1. CoSrO$_{6}$Br (P312): LDA+U mean electron effective mass 1.04 electron masses
2. Zn$_{2}$Cu$_{4}$SiGeSe$_{5}$S$_{3}$ (P1): LDA (remark: doubtful: the gap is so narrow that the bands may be inverted) mean electron effective mass 0.08 electron masses